Calculated properties

Formula & Case & Method & Remark & Result \\
\hline
missing O atom near the interface of a GeO$_2$ film on Ge(001) & 1.9 Å into the amorphous GeO2 from interface 1, total charge 0, reaction: Ge-Ge + H2 → Ge-H + H-Ge & r2SCAN + transition-state theory with a kT/h prefactor & one path at one site in one model; not checked against measurements & log10 k$_f$ (k$_f$ in s⁻¹, ZPE-corrected) at 125 °C -14.7; log10 k$_f$ (k$_f$ in s⁻¹, ZPE-corrected) at 400 °C -3.2; log10 of the ZPE-corrected reverse rate constant in s⁻¹ at 125 °C -7.9; log10 of the ZPE-corrected reverse rate constant in s⁻¹ at 400 °C 0.8 \\
regular silicon–oxygen bond near the interface of amorphous SiO$_2$ deposited on amorphous InGaZnO$_4$ (model 2) & 0.8 Å into the amorphous SiO2 from interface 2, total charge 0, reaction: Si-O + H2O → Si-OH + H-O & HISS + transition-state theory with a kT/h prefactor & one path at one site in one model; an end point may not be fully relaxed; more than one step, with one saddle converged; not checked against measurements & log10 k$_f$ (k$_f$ in s⁻¹, ZPE-corrected) at 125 °C -3.8; log10 k$_f$ (k$_f$ in s⁻¹, ZPE-corrected) at 400 °C 3.3 \\
vacant O site near the boundary between non-crystalline HfO$_2$ and non-crystalline In$_3$GaZn$_2$O$_8$ & 0.5 Å into the amorphous In3GaZn2O8 from interface 2, total charge +1, reaction: H in the O vacancy → the vacancy + H on a nearby anion & HISS + transition-state theory with a kT/h prefactor & one path at one site in one model; not checked against measurements & log10 k$_f$ (k$_f$ in s⁻¹, ZPE-corrected) at 125 °C -7.7; log10 k$_f$ (k$_f$ in s⁻¹, ZPE-corrected) at 400 °C 1.0 \\
near-interface regular oxygen atom, a-HfO$_2$ on a-InGaZn$_4$O$_7$ & 1.8 Å into the amorphous HfO2 from interface 2, total charge +1, reaction: O-H → H on another O, sought towards the channel's middle & HSE06 + transition-state theory with a kT/h prefactor & one path at one site in one model; not checked against measurements & log10 k$_f$ (k$_f$ in s⁻¹, ZPE-corrected) at 125 °C 4.6; log10 k$_f$ (k$_f$ in s⁻¹, ZPE-corrected) at 400 °C 8.2 \\
silicon dangling bond backed by one germanium, one oxygen and one silicon atom near the interface of HfO$_2$/SiO$_2$ on Si$_{0.75}$Ge$_{0.25}$(001) strained to the silicon lattice & 0.6 Å into the Si0.75Ge0.25 from interface 1, the upper (001) face of Si0.75Ge0.25 against SiO2, total charge +1, reaction: Si-H + H in a bond of the channel → bare Si + H2 & r2SCAN + transition-state theory with a kT/h prefactor & one path at one site in one model; the same calculation in HSE06 missed its lab check & log10 k$_f$ (k$_f$ in s⁻¹, ZPE-corrected) at 125 °C 3.7; log10 k$_f$ (k$_f$ in s⁻¹, ZPE-corrected) at 400 °C 7.7; log10 of the ZPE-corrected reverse rate constant in s⁻¹ at 125 °C 3.5; log10 of the ZPE-corrected reverse rate constant in s⁻¹ at 400 °C 7.6 \\
silicon dangling bond back-bonded to three silicon atoms near the interface of SiO$_2$ with Si(001) & 0.7 Å into the Si from interface 2, total charge 0, reaction: Si-H → bare Si + H on a nearby anion & RPBE + transition-state theory with a kT/h prefactor & one path at one site in one model; the same calculation in HSE06 missed its lab check & log10 k$_f$ (k$_f$ in s⁻¹, ZPE-corrected) at 125 °C -14.4; log10 k$_f$ (k$_f$ in s⁻¹, ZPE-corrected) at 400 °C -3.0 \\
vacant O site near the boundary between non-crystalline Al$_2$O$_3$ and non-crystalline InGa$_3$Zn$_2$O$_8$ & 1.3 Å into the amorphous Al2O3 from interface 2, total charge +2, reaction: H in the O vacancy + H on a nearby anion → the vacancy + H2 & HSE06 + transition-state theory with a kT/h prefactor & one path at one site in one model; the reactants have a lower arrangement; not checked against measurements & log10 k$_f$ (k$_f$ in s⁻¹, ZPE-corrected) at 125 °C 3.5; log10 k$_f$ (k$_f$ in s⁻¹, ZPE-corrected) at 400 °C 7.6 \\
SiO2 on Si0.75Ge0.25(001) strained to Si & Si dangling bond (backed by two Si and one Ge, a centre of the Pb family) near the interface, 0.9 Å into the Si0.75Ge0.25 from interface 1, total charge 0, reaction: Si-H → H in one of that atom's back bonds & r2SCAN + transition-state theory with a kT/h prefactor & one path at one site in one model; the same calculation in HSE06 missed its lab check & log10 k$_f$ (k$_f$ in s⁻¹, ZPE-corrected) at 125 °C -8.7; log10 k$_f$ (k$_f$ in s⁻¹, ZPE-corrected) at 400 °C 0.3 \\